Simulation summary

We ran DFT-PBEsol on YInSe2 [R3m, #160] and found that its shear modulus (Hill average) is 21.14 GPa, its Young's modulus (Hill average) is 54.17 GPa, its elastic constant C11 is 66.28 GPa, its elastic constant C12 is 23.92 GPa and its elastic constant C13 is 27.80 GPa.
We ran PET-MAD-S 1.6 (machine-learned potential) on Cd6S2Te3Se [Cm] and found that its shear modulus (Hill average) is 14.12 GPa, its Young's modulus (Hill average) is 38.32 GPa, its highest zone-centre vibration of the computed cell is 260.9 cm⁻¹, its energy of mixing from Cd3STe2 and Cd3SSe2 in the P3m1 structure is 4.344 meV/atom, its Poisson's ratio (Hill average) is 0.357 and its longitudinal speed of sound in a polycrystal is 3.421 km/s.
When W4MoC5 [P-6m2, #187] is calculated with PET-OMat-S (machine-learned potential), the shear modulus (Hill average) is 256.9 GPa, the Young's modulus (Hill average) is 625.7 GPa, the elastic constant C11 is 676.6 GPa, the elastic constant C12 is 199.4 GPa, the elastic constant C13 is 172.0 GPa and the elastic constant C33 is 909.3 GPa.
We ran PET-OMAD-S (machine-learned potential) on CaPb4S5 [Immm, #71] and found that its shear modulus (Hill average) is 27.27 GPa, its Young's modulus (Hill average) is 70.11 GPa, its Poisson's ratio (Hill average) is 0.286, its longitudinal speed of sound in a polycrystal is 3.659 km/s, its transverse speed of sound in a polycrystal is 2.004 km/s and its elastic Debye temperature is 227.0 K.